Computed values

Task: estimate the HSE06 hybrid DFT result for NpNi2Ge2 [P4/mmm] (+0.5% uniaxial strain along [001]).
Answer: calculated energy gap 0.00 eV

Q: What does HSE06 hybrid DFT give for In3AlP2As2 [Cm]?
A: The calculated energy gap is 1.40 eV.